Calculations on ordered Sc2Hf0.5Ti0.5In3 in #139 (+0.75% (001) biaxial strain) with PBEsol (remark: doubtful: two programs disagree under PBEsol) yield a magnetic moment of 0.13 μ_B/atom.